DFT results

the bcc W Σ9 (221)[1-10] symmetrical tilt grain boundary containing B (number of solute atoms per unit GB area = 1.11 nm⁻²) was studied in DFT-PBEsol (remark: the same calculation in r2SCAN missed its lab check), where its minimum segregation energy over all sites, relative to the most stable bulk W site (negative if bound) equals -3.55 eV.